{"formula": "trigonal IrNaKBr6", "sg": "No. 149", "xc": "r²SCAN+rVV10", "dNN(Ir–Br) [Å]": 2.48, "dNN(Na–Br) [Å]": 2.90, "dNN(K–Br) [Å]": 3.19}
{"formula": "orthorhombic BiPO4", "sg": "No. 31", "xc": "HSE06", "calculated band gap [eV]": 4.76, "expt.": "BiPO4 (phase not stated): band gap 4.2 eV (approximate value)"}
{"formula": "BaLaBS4", "sg": "P21/m", "xc": "r2SCAN", "magnitude of CQ(La) [MHz]": 48.3, "highest zero-field quadrupole resonance frequency of the La nuclei [MHz]": 9.99, "Vzz at the B nucleus [×10²¹ V/m²]": -0.30, "EFG asymmetry parameter η at the B site": 0.89, "magnitude of CQ(B) [MHz]": 0.294, "highest zero-field quadrupole resonance frequency of the B nuclei [MHz]": 0.165}
{"formula": "trigonal SnZn2F6", "sg": "No. 162", "xc": "HSE06", "calculated band gap [eV]": 4.48}
{"formula": "tetragonal Zr3Mg", "sg": "No. 123", "xc": "r2SCAN", "Zr 4d projected DOS at the Fermi level (states/eV per Zr atom)": 0.97}
{"formula": "tetragonal PdTiZr2", "sg": "No. 123", "xc": "r2SCAN", "Zr 4d projected DOS at the Fermi level (states/eV per Zr atom)": 0.94, "Ti 3d projected DOS at the Fermi level (states/eV per Ti atom)": 0.72, "Pd 4d projected DOS at the Fermi level (states/eV per Pd atom)": 0.25}
{"formula": "Nb4SiBi2", "sg": "I4/mcm", "xc": "r2SCAN", "total DOS at the Fermi energy calculated with SOC [per eV per atom]": 0.63}
{"formula": "orthorhombic Li3CsCl4", "sg": "No. 63", "xc": "r2SCAN", "r2SCAN band gap without spin-orbit coupling [eV]": 6.18}
{"formula": "Cu2ZrTe2Se", "sg": "C2/m", "xc": "r²SCAN + SOC", "VB spin splitting [meV]": 0.00, "spin-splitting coefficient αVB [eV Å]": 0.00, "SOC-induced conduction-band spin splitting [meV]": 0.00, "conduction band spin splitting parameter αc [eV Å]": 0.00}
{"formula": "monoclinic ZrNa2GeO5", "sg": "No. 14", "xc": "r2SCAN", "energy separation between the two highest valence bands [eV]": 0.00}
{"formula": "La4IrCu3", "sg": "Pmm2", "xc": "r2SCAN", "Cu 3d electron count per atom (filled states)": 9.7, "centre of gravity of the occupied Cu 3d states with respect to the Fermi energy [eV]": -3.22}
{"formula": "tetragonal SnCaSe2F", "sg": "No. 129", "xc": "r²SCAN+rVV10", "F 2p electron count per atom (filled states)": 5.8, "centre of gravity of the occupied F 2p states with respect to the Fermi energy [eV]": -5.68}
{"formula": "monoclinic C6H6BrN5", "sg": "No. 4", "xc": "r²SCAN+rVV10", "elastic constant C44 [GPa]": 6.9, "elastic constant C55 [GPa]": 14.8, "elastic constant C66 [GPa]": 7.9, "elastic constant C15 [GPa]": 7.6, "elastic constant C25 [GPa]": -1.6, "elastic constant C35 [GPa]": 7.9}
{"formula": "triclinic Ga2ZnAg2Mg4", "sg": "No. 2", "xc": "r2SCAN", "enthalpy of formation [eV per atom]": -0.10}
{"formula": "orthorhombic SnMn2O4", "sg": "No. 74", "xc": "HSE06", "calculated band gap [eV]": 1.32}
{"formula": "MnFeAl2", "sg": "Pmmm", "xc": "r2SCAN", "ε″ (interband, 0.5 eV)": 31, "ε″ (interband, 0.75 eV)": 38, "ε″ (interband, 1 eV)": 23, "ε″ (interband, 1.25 eV)": 22, "ε″ (interband, 1.5 eV)": 21, "ε″ (interband, 2 eV)": 18}
{"formula": "ErRu2Ge2", "sg": "I4/mmm", "xc": "r2SCAN", "optical absorption per unit volume of a small spherical particle in water between 400 and 700 nm [μm²/μm³]": 17, "optical absorption per unit volume of a small spherical particle in water between 700 and 1350 nm [μm²/μm³]": 8.2}
{"formula": "orthorhombic Ga3CuSc2", "sg": "No. 69", "xc": "r2SCAN", "Sc 3d electron count per atom (filled states)": 1.9, "centre of gravity of the occupied Sc 3d states with respect to the Fermi energy [eV]": -1.92, "Cu 3d electron count per atom (filled states)": 9.7, "centre of gravity of the occupied Cu 3d states with respect to the Fermi energy [eV]": -3.41, "Ga 4s electron count per atom (filled states)": 1.1, "centre of gravity of the occupied Ga 4s states with respect to the Fermi energy [eV]": -7.04}
{"formula": "tetragonal Zr2PbO2", "sg": "No. 139", "xc": "r2SCAN", "mean atomic volume [Å3/atom]": 16.3}
{"formula": "Fe2P2O7", "sg": "C2/m", "xc": "r²SCAN+U", "m*_DOS (electrons) [m_0]": 1.3, "effective DOS Nc (T = 300 K) [per cm³]": 3.6e+19, "energy offset of the next same-spin conduction band [eV]": 0.26, "density of states effective mass of holes [m_0]": 25, "Nv at 300 K [per cm³]": 3.1e+21, "ΔE to next VB (same spin) [eV]": 0.31}
{"formula": "trigonal MoCaKF6", "sg": "No. 163", "xc": "r²SCAN+U", "Bader partial charge averaged over K sites [e]": 0.92, "Bader partial charge averaged over Ca sites [e]": 1.69, "Bader partial charge averaged over Mo sites [e]": 2.15, "Bader partial charge averaged over F sites [e]": -0.79}
{"formula": "monoclinic BiPtPd4", "sg": "No. 12", "xc": "r2SCAN", "NN Pd–Pd separation [Å]": 2.82, "dNN(Pd–Pt) [Å]": 2.83, "dNN(Pd–Bi) [Å]": 2.85}
{"formula": "monoclinic ScBiNa2S4", "sg": "No. 10", "xc": "r2SCAN", "Bader partial charge averaged over Na sites [e]": 0.87, "Bader partial charge averaged over Bi sites [e]": 1.40, "Bader partial charge averaged over Sc sites [e]": 1.90, "Bader partial charge averaged over S sites [e]": -1.26}
{"formula": "orthorhombic C2H8AgAsF6N2", "sg": "No. 62", "xc": "r²SCAN+rVV10", "convex hull distance ΔE_hull [meV/atom]": 149, "cohesive energy per atom [eV per atom]": 3.80, "crystal density [g/cm^3]": 2.91}
{"formula": "tetragonal Ni2ScB2C", "sg": "No. 139", "xc": "r2SCAN", "dNN(B–C) [Å]": 1.48, "dNN(Ni–B) [Å]": 2.05, "dNN(Sc–C) [Å]": 2.38}
{"formula": "monoclinic Ba6SbI3Br2", "sg": "No. 12", "xc": "r²SCAN+rVV10", "total DOS at the Fermi energy calculated with SOC [per eV per atom]": 0.53}
{"formula": "hexagonal In3Pt2NiY3", "sg": "No. 189", "xc": "r2SCAN", "total DOS at the Fermi energy calculated with SOC [per eV per atom]": 0.70}
{"formula": "orthorhombic AgBa3", "sg": "No. 63", "xc": "r2SCAN", "normalized volume derivative of the magnetic moment, (V/M)(dM/dV)": -0.13, "B [GPa]": 10.4}
{"formula": "monoclinic MnCsO2", "sg": "No. 15", "xc": "r²SCAN+U", "CBM effective mass [m_0]": 0.91}
{"formula": "orthorhombic ScAsS", "sg": "No. 62", "xc": "r2SCAN", "CBM effective mass [m_0]": 0.35}
{"formula": "tetragonal Pb2In2RbCs", "sg": "No. 99", "xc": "r2SCAN", "enthalpy of formation [eV per atom]": -0.31}
{"formula": "tetragonal ZnRh3Mg4", "sg": "No. 139", "xc": "r2SCAN", "ε″ (interband, 0.5 eV)": 58, "ε″ (interband, 0.75 eV)": 53, "ε″ (interband, 1 eV)": 45, "ε″ (interband, 1.25 eV)": 32, "ε″ (interband, 1.5 eV)": 26, "ε″ (interband, 2 eV)": 14}